uncovered (0001) face of ruthenium, C atom (in C5H7CuO2; bonded to H and 2 C, and to Ru of the surface) of the adsorbed product of the step Cu(acac)2 → Cu(acac)* + acac*, surface coverage 0.99 nm⁻² by r2SCAN+rVV10 (remark: the product may have lower forms) → C-H bond distance 1.09 Å, minimum C–C bond length 1.43 Å, d_max(C–C) 1.45 Å, C–Ru(surf) bond length 2.28 Å, height above the topmost non-hydrogen atom of the adsorbate-free surface 2.3 Å
α-cristobalite SiO₂(101) slab with single (Q3) silanols at a coverage of 4.9 nm⁻², C atom (in C7H12HfNS; bonded to H, 2 C and Hf; one of 5 alike) of the adsorbed product of the step O-Hf(C5H5)(NMe2)2* + H2S → O-Hf(C5H5)(NMe2)(SH)* + HNMe2 (earlier: HfCp(NMe2)3 binds at O-H and loses NMe2 as HNMe2), surface coverage 0.61 nm⁻² by r2SCAN+rVV10 (remark: the product may have lower forms) → C-H bond distance 1.08 Å, minimum C–C bond length 1.41 Å, d_max(C–C) 1.42 Å, C-Hf bond distance 2.52 Å, height above the topmost non-hydrogen atom of the adsorbate-free surface 3.7 Å
amorphous Al₂O₃ with 7.2 OH groups/nm², C atom (in a molecule with no bond to the surface; bonded to 3 H and Si; C-Si 1.86 Å; one of 2 alike) of intact adsorbed SiMe3Cl, surface coverage 0.90 nm⁻² by r2SCAN+rVV10 (remark: one small patch, and a learned potential made the glass; the surface is metastable, as it has a lower form; at best metastable, as a reacted form is lower) → C-H bond distance 1.09 Å, height above the topmost non-hydrogen atom of the adsorbate-free surface 0.6 Å
adsorbate-free CoSi₂(111) cut to expose an intact Si-Co-Si sandwich layer, C atom (bonded to 3 H and N; one of 6 alike) of intact adsorbed HfCp(NMe2)3, surface coverage 0.91 nm⁻² by r2SCAN+rVV10 → C-H bond distance 1.09 Å, C-N bond distance 1.48 Å, height above the topmost non-hydrogen atom of the adsorbate-free surface 2.5 Å
clean TiN(100) surface, C atom (bonded to 3 H and C) of intact adsorbed EtOH, surface coverage 0.86 nm⁻² by r2SCAN+rVV10 → C-H bond distance 1.09 Å, d_C-C 1.51 Å, height above the topmost non-hydrogen atom of the adsorbate-free surface 3.4 Å
Si(100)-(2×1), with one H on each dimer atom, C atom (in C2H6In; bonded to 3 H and In; one of 2 alike) of the adsorbed product of the step Si-H* + InMe3 → Si-InMe2* + CH4, coverage 0.85 per nm² by r2SCAN+rVV10 (remark: the product may have lower forms) → C-H bond distance 1.09 Å, C-In bond distance 2.16 Å, height above the topmost non-hydrogen atom of the adsorbate-free surface 3.9 Å
uncovered (111) face of iridium, C atom (in C9H15Pt; bonded to 2 H and C, and to Ir of the surface) of the adsorbed product of the step Pt(MeCp)Me3 → C9H15Pt* + H* (Pt(MeCp)Me3 dissociates at a C-H bond of the ring's methyl), surface coverage 0.98 nm⁻² by r2SCAN+rVV10 (remark: the product may have lower forms) → C-H bond distance 1.09 Å, d_C-C 1.45 Å, C–Ir(surf) bond length 2.12 Å, height above the topmost non-hydrogen atom of the adsorbate-free surface 2.2 Å
anatase TiO₂(001) hydroxylated to 4.7 terminal OH groups/nm², C atom (in C11H24HfN3; bonded to H, 2 C and Hf; one of 5 alike) of reacted HfCp(NMe2)3 (turned into C11H24HfN3 (with H from the slab, on O)), surface coverage 0.78 nm⁻² by r2SCAN+rVV10 (remark: the real surface's full reconstruction is left out; other products may be lower) → C-H bond distance 1.08 Å, minimum C–C bond length 1.41 Å, d_max(C–C) 1.42 Å, C-Hf bond distance 2.49 Å, height above the topmost non-hydrogen atom of the adsorbate-free surface 3.4 Å
hydroxylated (0001) surface of hexagonal La₂O₃ with 10.0 OH groups per nm², C atom (in C6H16HfN2; bonded to 3 H and C; one of 2 alike) of the adsorbed product of the step O-H* + O-Hf(NEtMe)3* → (O)2Hf(NEtMe)2* + HNEtMe (earlier: Hf(NEtMe)4 binds at O-H and loses NEtMe as HNEtMe), surface coverage 0.83 nm⁻² by r2SCAN+rVV10 (remark: one of several forms of this termination; the surface is metastable, as it has a lower form; the product may have lower forms) → C-H bond distance 1.09 Å, d_C-C 1.53 Å, height above the topmost non-hydrogen atom of the adsorbate-free surface 2.7 Å
gaseous isopropoxodimethylaluminium (AlMe2(OiPr)), C atom (bonded to 3 H and C; one of 2 alike), isolated molecular species by r2SCAN+rVV10 → C-H bond distance 1.09 Å, d_C-C 1.52 Å
uncovered (0001) face of cobalt, C atom (in C6H6N; bonded to H and 2 C, and to Co of the surface; one of 2 alike) of the adsorbed product of the step aniline → NHPh* + H* (aniline dissociates at a bond to H), surface coverage 1.19 nm⁻² by r2SCAN+rVV10 (remark: the product may have lower forms) → C-H bond distance 1.08 Å, d_C-C 1.43 Å, C–Co(surf) bond length 2.07 Å, height above the topmost non-hydrogen atom of the adsorbate-free surface 2.2 Å
uncovered (110) face of molybdenum, C atom (bonded to H and 2 C, and to 3 Mo of the surface) of intact adsorbed Pt(MeCp)Me3, surface coverage 0.89 nm⁻² by r2SCAN+rVV10 (remark: partly dissociated, with a bond stretched by over 18%) → C-H bond distance 1.14 Å, minimum C–C bond length 1.45 Å, d_max(C–C) 1.46 Å, min. C-Mo bond length (to surface) 2.29 Å, longest C–Mo bond length to the surface 2.66 Å, height above the topmost non-hydrogen atom of the adsorbate-free surface 1.9 Å